Computed values

r2SCAN+rVV10//rev-vdW-DF2 predicts that Al(C<sub>2</sub>H<sub>5</sub>)<sub>2</sub>F at Al-terminated ZrAl<sub>3</sub>(110) (D0₂₃ phase) (remark: the same calculation in rev-vdW-DF2 missed its lab check; some starts fell apart, so it may be short-lived) has an adsorption energy (negative if bound) of -1.95 eV and a formation energy (against Al(s), CH4(g), HF(g) and H2(g)) of -0.13 eV.
rev-vdW-DF2 predicts that Si<sub>2</sub>H<sub>6</sub> adsorbed on an IrSi(011) slab (axes b < a < c), Si-terminated and precovered with 7.6 Si per nm² (1.57 nm² cell) (remark: this method missed its lab check on clean surfaces) has an adsorption energy (negative if bound) of -0.45 eV.
RPBE//rev-vdW-DF2 gives Rh(hfac)(CO)2 adsorbed on Rh(111) precovered with 2.5 I per nm² (1.57 nm² cell, hfac: hexafluoroacetylacetonate) (remark: the same calculation in rev-vdW-DF2 missed its lab check on clean surfaces) an adsorption energy (negative if bound) of 0.11 eV and a change in adsorption energy from the clean surface (positive if weaker) of 0.52 eV.
HSE06-D3//r2SCAN+rVV10 gives ZnEt2 adsorbed on fluorinated wurtzite ZnO(0001), with 5.6 bridging F per nm² (coverage 0.92 per nm², intact) (remark: not checked against measurements; the slab has an unscreened polarization field; a bond of the surface opens) an adsorption energy (negative if bound) of -1.65 eV.
rev-vdW-DF2 predicts that Ru(tmm)(CO)3 adsorbed on Ru(10-15) precovered with 8.9 NH per nm² (1.69 nm² cell, tmm: trimethylenemethane) (remark: this method missed its lab check on clean surfaces) has an adsorption energy (negative if bound) of -1.97 eV.
r2SCAN+rVV10 gives SiH(NMe2)3 adsorbed on fluorinated anatase TiO2(101), with 5.2 terminal F and 5.2 bridging F per nm² (coverage 0.86 per nm², intact) (remark: not checked against measurements; the gap nearly closes, so it's sensitive to the cell and method; at best metastable, as a reacted form is lower in r2SCAN+rVV10) an adsorption energy (negative if bound) of -1.07 eV.
rev-vdW-DF2//r2SCAN+rVV10 gives W(NtBu)2(NMe2)2 adsorbed on Ge(100)-(2×1), with one H on each dimer atom (coverage 0.39 per nm², intact) (remark: not checked against measurements) an adsorption energy (negative if bound) of -0.61 eV.
vdW-DF2 gives ZnEt2 adsorbed on bare WC(0001), ending in W (coverage 1.14 per nm², intact) (remark: the same calculation in r2SCAN+rVV10 missed its lab check; at best metastable, as a reacted form is lower in r2SCAN+rVV10) an adsorption energy (negative if bound) of -0.91 eV.
r2SCAN+rVV10//rev-vdW-DF2 gives Al(CH3)3 adsorbed on Mo(321) precovered with 7.2 CH3 per nm² (1.11 nm² cell) (remark: the same calculation in rev-vdW-DF2 missed its lab check on clean surfaces; it may split as it lands; the search may have missed a lower arrangement of the layer) an adsorption energy (negative if bound) of -0.70 eV.
r2SCAN+rVV10//rev-vdW-DF2 gives adsorbed SiH<sub>2</sub>I<sub>2</sub> on Me-amd-precovered (3.2 nm⁻²) Co/Si-terminated CoSi(100) (1.56 nm² cell, Me-amd: N,N'-dimethylacetamidinate) (remark: the same calculation in rev-vdW-DF2 missed its lab check on clean surfaces; it may split as it lands; the layer has a lower arrangement that the search missed; the slab's lower magnetic state isn't used) an adsorption energy (negative if bound) of -0.62 eV.
r2SCAN+rVV10 predicts that W(NtBu)2(NMe2)2 adsorbed on bare Pt(111) (coverage 0.60 per nm², intact) (remark: this method missed its lab check) has an adsorption energy (negative if bound) of -4.00 eV.
rev-vdW-DF2 predicts that H2 adsorbed on Al-terminated RuAl(100) precovered with 5.6 I per nm² (1.07 nm² cell) (remark: this method missed its lab check on clean surfaces; a stray imaginary mode, so a lower structure may lie near) has an adsorption energy (negative if bound) of -0.07 eV and a change in adsorption energy from the clean surface (positive if weaker) of -0.02 eV.
r2SCAN+rVV10//rev-vdW-DF2 gives SiF<sub>3</sub>CH<sub>3</sub> adsorbed on a Si-terminated ZrSi<sub>2</sub>(021) slab (axes c < a < b) (remark: the same calculation in rev-vdW-DF2 missed its lab check) an adsorption energy (negative if bound) of -0.32 eV and a formation energy (against CH4(g), SiH4(g), HF(g) and H2(g)) of -4.44 eV.
RPBE//rev-vdW-DF2 predicts that adsorbed SiH<sub>3</sub>CH<sub>3</sub> on the Si-terminated (111) surface of C54-phase TiSi<sub>2</sub> at a N(CH<sub>3</sub>)<sub>2</sub> precoverage of 3.7 nm⁻² (1.36 nm² cell) (remark: the same calculation in rev-vdW-DF2 missed its lab check on clean surfaces) has an adsorption energy (negative if bound) of 0.15 eV.
r2SCAN+rVV10 gives CoCp(CO)2 adsorbed on bare TiN(111), ending in Ti (coverage 1.08 per nm², intact) (remark: this method missed its lab check; partly dissociated, with a bond stretched by over 18%; may include a change of the slab's magnetic state; the slab's magnetism is unchecked; the slab's magnetism is probably much exaggerated) an adsorption energy (negative if bound) of -7.81 eV.
r2SCAN+rVV10//rev-vdW-DF2 gives SiH3Cl adsorbed on Si-terminated CoSi2(111) precovered with 2.7 Me-amd per nm² (1.49 nm² cell, Me-amd: N,N'-dimethylacetamidinate) (remark: the same calculation in rev-vdW-DF2 missed its lab check on clean surfaces; the layer has a lower arrangement that the search missed) an adsorption energy (negative if bound) of -0.59 eV.
optB88-vdW//rev-vdW-DF2 predicts that O<sub>3</sub> adsorbed on the (211) surface of iridium precovered with 1.6 hfac per nm² (1.82 nm² cell, hfac: hexafluoroacetylacetonate) (remark: the same calculation in rev-vdW-DF2 missed its lab check on clean surfaces; an adsorbed state may be short-lived; only a state on top of the layer, and a chemisorbed one may have been missed; it may split as it lands) has an adsorption energy (negative if bound) of -0.30 eV.
RPBE-D3//r2SCAN+rVV10 gives SiHCl<sub>3</sub> on clean MgO(100) (coverage 0.71 per nm², intact) (remark: not checked against measurements; a bond of the surface opens) an adsorption energy (negative if bound) of -1.41 eV.
r2SCAN+rVV10//rev-vdW-DF2 gives CH<sub>3</sub>* on Al/Rh-terminated RhAl(110) precovered with 4.0 Cl*/nm² (1.01 nm² cell) (remark: the same calculation in rev-vdW-DF2 missed its lab check on clean surfaces) an adsorption energy (negative if bound) of -1.48 eV and a change in adsorption energy from the clean surface (positive if weaker) of 0.43 eV.
rev-vdW-DF2 gives tmeda adsorbed on Al-terminated NiAl(100) (tmeda: tetramethylethylenediamine) (remark: this method missed its lab check) an adsorption energy (negative if bound) of -1.74 eV and a formation energy (against CH4(g), NH3(g) and H2(g)) of 4.00 eV.
r2SCAN+rVV10 predicts that MoO2Cl2 adsorbed on AlN(0001), with three F for every four top Al atoms (coverage 1.00 per nm², intact) (remark: not checked against measurements; the slab has an unscreened polarization field; a bond of the surface opens) has an adsorption energy (negative if bound) of -3.13 eV.
vdW-DF2 predicts that EtSH adsorbed on bare Ni(100) (coverage 1.04 per nm², intact) (remark: the same calculation in r2SCAN+rVV10 missed its lab check; at best metastable, as a reacted form is lower in r2SCAN+rVV10) has an adsorption energy (negative if bound) of -0.92 eV.
optB88-vdW//rev-vdW-DF2 predicts that SiH3N(CH3)2 adsorbed on Ni-terminated δ-Ni2Si(100) (axes b < a < c) precovered with 22.9 Ni per nm² (1.05 nm² cell) (remark: the same calculation in rev-vdW-DF2 missed its lab check on clean surfaces; a pose with a barely broken bond is lower; an adsorbed state may be short-lived; it may split as it lands) has an adsorption energy (negative if bound) of -1.97 eV.
ωB97M-V//r2SCAN+rVV10 gives N<sub>2</sub>O/a-HfO<sub>2</sub> (6.7 F nm⁻²) (coverage 0.84 per nm², intact) (remark: not checked against measurements; one small patch, and a learned potential made the glass; the surface is metastable, as it has a lower form) an adsorption energy (negative if bound) of -0.64 eV.